First-principles data

According to r2SCAN+rVV10, the band of the Si-H stretch of SiH bonded to Ge and two Si (one mode per cell) at the reacting site before the step H* + H* → H2(g) (at two bonded surface atoms (Ge-H and Ge-H)) on H-covered Si(110) (1.3 nm² cell) has a harmonic wavenumber of 2151 cm-1, an anharmonic wavenumber (Morse estimate) of 2071 cm-1 and a harmonic wavenumber with D in place of H of 1547 cm-1.
At the DD-r2SCAN level, Au_{Hf} in monoclinic hafnium oxide (overall spin moment 0 μB when the defect charge is -3, 1 μB when it is -4) (remark: it has rearranged away from the named sites; one charge is never the lowest (negative U); such values missed their lab check) shows a relaxation energy (charge -3, from the geometry of charge -4) of 2.05 eV, a Huang Rhys factor (charge -3, from the geometry of charge -4) of 88, an effective phonon energy (charge -3, along the -3/-4 configuration coordinate) of 21 meV and an effective phonon energy (charge -4, along the -3/-4 configuration coordinate) of 18 meV.